Calculated properties

With r2SCAN, we obtain for RbMgAsBr5Cl in P1 a formation energy of -1.4 eV/atom. Calculations on Ti5MoSi2 in P-4m2 with PBEsol yield a formation energy of -0.5 eV/atom. With SCAN+rVV10, we obtain for CsBaCO3F in P-6m2 a formation energy of -2.7 eV/atom. With SCAN+rVV10, we obtain for MgZnAl4O8 in R3m (remark: doubtful: it includes the strain energy of another functional's geometry) a formation energy of -3.2 eV/atom. Calculations on SrAuAl3 in I4mm with rSCAN (remark: doubtful: it includes the strain energy of another functional's geometry) yield a formation energy of -0.5 eV/atom. With optB86b-vdW, we obtain for TaCoGe in P6_3mc a formation energy of -0.4 eV/atom. With LDA, we obtain for In4Sn2SeS in I-4 a formation energy of -0.2 eV/atom. With vdW-DF, we obtain for La3Y3Zn3AlGa2 in Imm2 a formation energy of -0.5 eV/atom. With r2SCAN, we obtain for Ga8As5Sb3 in R3m a formation energy of -0.3 eV/atom. Calculations on PtPbSe in Pca2_1 with r2SCAN yield a formation energy of -0.5 eV/atom. With MS-B86bl, we obtain for MgAuAs in P63mc a formation energy of -0.4 eV/atom. With r²SCAN+D4, we obtain for Zn2SeTe in P-4m2 (remark: doubtful: it includes the strain energy of another functional's geometry) a formation energy of -0.7 eV/atom. With HSE06, we obtain for Ag2CuPSe4 in I-4 a formation energy of -0.2 eV/atom. With AM05, we obtain for Zr6AlGa2C3 in C2/m (remark: doubtful: it includes the strain energy of another functional's geometry) a formation energy of -0.7 eV/atom. Calculations on GeGaSbSe in P3m1 with LDA (remark: doubtful: it relaxed to a cell whose proportions differ from the given one's by over 8%) yield a formation energy of -0.2 eV/atom. Calculations on Sr2SiN2F2 in P-3m1 with RPA@r²SCAN yield a formation energy of -2.1 eV/atom. Calculations on I-Cu2WS4 with r2SCAN (remark: doubtful: it includes the strain energy of another functional's geometry) yield a formation energy of -0.5 eV/atom. With r2SCAN, we obtain for CdHg3Zn2Te6 in P3m1 a formation energy of -0.4 eV/atom. With r²SCAN+rVV10, we obtain for CdZn6S7 in R3m a formation energy of -1.0 eV/atom. Calculations on Mg6InAl in Amm2 with r2SCAN yield a formation energy of 0.0 eV/atom. With HSE06, we obtain for PtCu3Ag2 in P-3m1 a formation energy of 0.0 eV/atom. With r2SCAN, we obtain for LaPbSbO6 in P312 a formation energy of -2.0 eV/atom. Calculations on Ag2ZnSnTe4 in I-42m with PBEsol yield a formation energy of -0.1 eV/atom. With r²SCAN+SOC, we obtain for W2TiMoTe8 in P-6m2 (remark: doubtful: it includes the strain energy of another functional's geometry) a formation energy of -0.3 eV/atom.